Calculated properties

the gas-phase reaction AlH2(CH3O) → AlH2 + CH3O by r2SCAN-D4//PBE0-D3(BJ) (remark: not checked against measurements) => ΔH_rxn at 298 K 452.5 kJ/mol
the gas-phase silylation AlCl3 + Si2H6 → Al(SiH3)Cl2 + SiH3Cl by PW6B95-D3(BJ)//ωB97X-D3(BJ) (remark: not checked against measurements) => heat of reaction ΔH at 298 K 50.2 kJ/mol
the gas-phase insertion MoF5 + SiH2 → Mo(SiH2F)F4 by r2SCAN-D4//ωB97X-D3(BJ) (remark: the same calculation in ωB97M-V missed its lab check on transition metals' reaction enthalpies) => heat of reaction ΔH at 298 K -290.1 kJ/mol
gas-phase abstraction Pt(CH3)2(cod) + H → Pt(cyclo[CH2CH2CHCHCH2CHCHCH])(CH3)2 + H2, cod: 1,5-cyclooctadiene by PW6B95-D3(BJ)//ωB97X-D3(BJ) (remark: the same calculation in ωB97M-V missed its lab check on transition metals' reaction enthalpies) => heat of reaction ΔH at 298 K -67.7 kJ/mol
the gas-phase ligand exchange NbI5 + SiH3N(CH3)2 → Nb(N(CH3)2)I4 + SiH3I by PBE0-D3(BJ)//ωB97X-D3(BJ) (remark: not checked against measurements) => heat of reaction ΔH at 298 K -43.9 kJ/mol
homogeneous gas reaction in which NbI₅ and AlCl₃ swap ligands to yield NbClI₄ and AlCl₂I by r2SCAN-D4//ωB97X-D3(BJ) (remark: not checked against measurements) => heat of reaction ΔH at 298 K 0.2 kJ/mol
homogeneous gas reaction in which WF₆ and BH₃ swap ligands to yield WHF₅ and BH₂F by PW6B95-D3(BJ)//ωB97X-D3(BJ) (remark: not checked against measurements) => heat of reaction ΔH at 298 K 17.6 kJ/mol
the gas-phase reaction HCN → CN + H by RPBE//PBE0-D3(BJ) => ΔH_rxn at 298 K 503.2 kJ/mol
gas-phase reaction BH2(OEt) → BH + EtOH by ωB97M(2)//PBE0-D3(BJ) (remark: not checked against measurements) => heat of reaction at 298 K (ΔH, negative if exothermic) 505.7 kJ/mol
gas-phase reaction SiI2(CH3)2 → C2H6 + SiI2 by PBE0-D3(BJ) (remark: not checked against measurements) => ΔH_rxn at 298 K 204.5 kJ/mol, Δ_rS(298 K, 1 bar) 151 J/(mol K)
gas-phase reaction Sn(NEtMe)2 → SnH(NEtMe) + MeN=CHMe by CCSD(T)//PBE0-D3(BJ) (remark: not checked against measurements) => heat of reaction at 298 K (ΔH, negative if exothermic) 109.6 kJ/mol
gas-phase reaction Zr(CH3)2Cp2 → Zr(CH3)Cp2 + CH3 by r2SCAN-D4//PBE0-D3(BJ) (remark: not checked against measurements) => ΔH_rxn at 298 K 241.7 kJ/mol
gas-phase reaction Ru(EtCp)Et(CO)2 + H2 → Ru(EtCp)H(CO)2 + C2H6 by ωB97M-V//PBE0-D3(BJ) (remark: not checked against measurements) => heat of reaction at 298 K (ΔH, negative if exothermic) -84.9 kJ/mol, reaction Gibbs energy, Δ_rG, at T = 298 K and p = 1 bar -97 kJ/mol, reaction Gibbs energy, Δ_rG, at T = 500 K and p = 1 bar -106 kJ/mol, reaction Gibbs energy, Δ_rG, at T = 700 K and p = 1 bar -113 kJ/mol
homogeneous gas reaction in which MoCl₄ and SiH(CH₃)₃ swap ligands to yield MoHCl₃ and SiCl(CH₃)₃ by PBE0-D3(BJ)//ωB97X-D3(BJ) (remark: not checked against measurements) => heat of reaction ΔH at 298 K -7.5 kJ/mol
the gas-phase reaction Cu(hfac)(vtms) → Cu(vtms) + hfac, hfac: hexafluoroacetylacetonate, vtms: vinyltrimethylsilane, SiC5H12 by r2SCAN-D4//PBE0-D3(BJ) (remark: not checked against measurements) => ΔH_rxn at 298 K 508.2 kJ/mol
gas-phase reaction RuOF3 → RuF3 + O by r2SCAN+rVV10//PBE0-D3(BJ) (remark: not checked against measurements) => ΔH_rxn at 298 K 439.3 kJ/mol
gas-phase reaction CH3NH2 → CH3 + NH2 by ωB97M(2)//PBE0-D3(BJ) => ΔH_rxn at 298 K 358.5 kJ/mol
gas-phase reaction Al(tBu)3 → AlH(tBu)2 + Me2C=CH2 by CCSD(T)//PBE0-D3(BJ) (remark: not checked against measurements) => heat of reaction at 298 K (ΔH, negative if exothermic) 80.3 kJ/mol
the gas-phase reaction Sc(MeCp)3 → Sc(MeCp)2 + MeCp by PBE0-D3(BJ) (remark: not checked against measurements) => ΔH_rxn at 298 K 280.1 kJ/mol, Δ_rS(298 K, 1 bar) 211 J/(mol K)
the gas-phase oxidative addition RhCp(CO) + CH4 → RhH(CH3)Cp(CO) by PBE0-D3(BJ)//ωB97X-D3(BJ) (remark: the same calculation in ωB97M-V missed its lab check on transition metals' reaction enthalpies) => heat of reaction ΔH at 298 K -72.5 kJ/mol
homogeneous gas reaction in which TiCl₄ and SiH₂I₂ swap ligands to yield TiCl₃I and SiH₂ClI by r2SCAN-D4//ωB97X-D3(BJ) (remark: not checked against measurements) => heat of reaction ΔH at 298 K -3.3 kJ/mol
gas-phase reaction Nb(NMe2)5 + H2O → Nb(NMe2)4(OH) + HNMe2 by PBE0-D3(BJ) (remark: not checked against measurements) => heat of reaction at 298 K (ΔH, negative if exothermic) -43.4 kJ/mol, entropy change of the reaction at 298 K and 1 bar 49 J/(mol K)
gas-phase reaction HfCpCl3 + Si(OH)(CH3)(OSiH3)2 → Hf(OSi(CH3)(OSiH3)2)CpCl2 + HCl, second reactant: a molecular model of a silanol beside a methyl; surface modeled: a low-k organosilicate by PW6B95-D3(BJ)//ωB97X-D3(BJ) (remark: not checked against measurements) => heat of reaction ΔH at 298 K -14.7 kJ/mol
gas-phase reaction MoOCl4 + SiH3OH → MoO(OSiH3)Cl3 + HCl, second reactant: a molecular model of a lone silanol, in its smallest model; surface modeled: silica by r2SCAN-D4//ωB97X-D3(BJ) (remark: not checked against measurements) => heat of reaction ΔH at 298 K -20.1 kJ/mol
BCl₂ + HCl abstraction channel of the gas-phase H + BCl₃ reaction by ωB97M-V//ωB97X-D3(BJ) => heat of reaction ΔH at 298 K 73.7 kJ/mol, Gibbs free energy of reaction at 100 °C and 1 bar 54.0 kJ/mol, Gibbs free energy of reaction at 200 °C and 1 bar 49.0 kJ/mol, Gibbs free energy of reaction at 300 °C and 1 bar 44.3 kJ/mol, Gibbs free energy of reaction at 400 °C and 1 bar 39.8 kJ/mol
gas-phase reaction HfCpCl3 + Si(NH2)4 → Hf(NHSi(NH2)3)CpCl2 + HCl, second reactant: a molecular model of an amino group; surface modeled: silicon nitride by PBE0-D3(BJ)//ωB97X-D3(BJ) (remark: not checked against measurements; the pair has a much lower bound form, so the molecule may stay on the site instead; the new group bends back onto the metal, which a surface may not allow) => heat of reaction ΔH at 298 K 23.6 kJ/mol
gas-phase reaction AlH2Et → AlH3 + C2H4 by ωB97M(2)//PBE0-D3(BJ) (remark: not checked against measurements) => heat of reaction at 298 K (ΔH, negative if exothermic) 120.1 kJ/mol
gas-phase conversion of TaI₅ to Ta(SiHCl₂)I₄ via silylation by SiH₂Cl₂ with release of HI by PW6B95-D3(BJ)//ωB97X-D3(BJ) (remark: not checked against measurements) => heat of reaction ΔH at 298 K 84.3 kJ/mol
gas-phase reaction Ru(EtCp)2 → Ru(EtCp) + EtCp by rev-vdW-DF2//PBE0-D3(BJ) (remark: not checked against measurements) => ΔH_rxn at 298 K 569.3 kJ/mol
homogeneous gas reaction in which IrCl₃ and BH₃ swap ligands to yield IrHCl₂ and BH₂Cl by ωB97M-V//ωB97X-D3(BJ) (remark: not checked against measurements; strong spin-orbit coupling is left out) => heat of reaction ΔH at 298 K -128.6 kJ/mol, Gibbs free energy of reaction at 100 °C and 1 bar -133.6 kJ/mol, Gibbs free energy of reaction at 200 °C and 1 bar -135.1 kJ/mol, Gibbs free energy of reaction at 300 °C and 1 bar -136.5 kJ/mol, Gibbs free energy of reaction at 400 °C and 1 bar -138.0 kJ/mol
gas-phase reaction CH3C(CH2)OH → CH2C(CH2)OH + H by ωB97M-V//PBE0-D3(BJ) (remark: not checked against measurements) => ΔH_rxn at 298 K 377.6 kJ/mol
gas-phase reaction In(NEtMe)3 + H2S → In(NEtMe)2(SH) + HNEtMe by PBE0-D3(BJ) (remark: not checked against measurements) => heat of reaction at 298 K (ΔH, negative if exothermic) -89.8 kJ/mol, entropy change of the reaction at 298 K and 1 bar 43 J/(mol K)